Computed values

GGA-PBE run on ordered Cs0.75Rb0.25F [Pm-3m] finished: energy relative to the composition-weighted average of CsF and RbF in their Fm-3m forms = 10.53 meV per atom